Calculated properties

GdBi<sub>2</sub>O<sub>4</sub>Br (P4/mmm, #123) was studied in hybrid DFT (HSE06), where its calculated minimum direct band gap equals 2.83 eV and its calculated band gap with SOC equals 2.02 eV.
NiAu<sub>5</sub>Zn<sub>4</sub> (P4/mmm, #123) was studied in DFT (r2SCAN), where its mean atoms-in-molecules (AIM) charge on Ni equals 0.31 e, its mean atoms-in-molecules (AIM) charge on Au equals -0.57 e and its mean atoms-in-molecules (AIM) charge on Zn equals 0.63 e.
HfTiMnIn (P4mm, #99) was studied in DFT (r2SCAN), where its maximum ρλ over the transport axes equals 74.4 ×10⁻¹⁶ Ω m² and its transport spin polarization P<sub>t</sub> equals 17 %.
SrNiCuSi (P-6m2, #187) was studied in DFT (r2SCAN), where its reflectivity at 450 nm equals 49 %, its reflectivity at 550 nm equals 46 %, its reflectivity at 633 nm equals 54 % and its reflectivity at 650 nm equals 55 %.
Within DFT (r2SCAN), La2PtAu3Ge4 (P-4m2) is found to have a 5d orbital population per La atom (occupied states) of 2.1, a normalized first moment of the occupied La 5d projected density of states about E<sub>F</sub> of -2.70 eV, a 4f orbital population per La atom (occupied states) of 0.2, a normalized first moment of the occupied La 4f projected density of states about E<sub>F</sub> of -1.99 eV, a 5d orbital population per Pt atom (occupied states) of 9.0 and a normalized first moment of the occupied Pt 5d projected density of states about E<sub>F</sub> of -3.34 eV.
Within r²SCAN+U, Pu<sub>2</sub>F<sub>5</sub> (C2/c, #15) is found to have an E<sub>f</sub> of -3.98 eV/atom.
Y<sub>2</sub>Pt<sub>9</sub>Sn (P4/mmm, #123) was studied in DFT (r2SCAN), where its reflectivity at 450 nm equals 63 %, its reflectivity at 550 nm equals 56 %, its reflectivity at 633 nm equals 57 % and its reflectivity at 650 nm equals 57 %.
C6H12ClNO2 (P21) was studied in r²SCAN+rVV10, where its hole effective mass along the b axis equals 4.5 m_0, its hole eff. mass (11° from [10−1]) equals 6.0 m_0 and its hole eff. mass (16° from [101]) equals 23 m_0.